Calculated properties

In₃Ga₃Se₂STe₃, 2D sheet | PW91 (remark: doubtful) | electron affinity: 4.49 eV
HfZrSn₂Se₈, 2D sheet, in the HfZrSn₂S₈ lattice | WC | electron affinity: 5.19 eV
BiSbSTe₂, 2D sheet | DFT-PBE (remark: doubtful) | electron affinity: 4.19 eV
BiSbTe₃, 2D sheet | DFT-PBEsol | electron affinity: 4.37 eV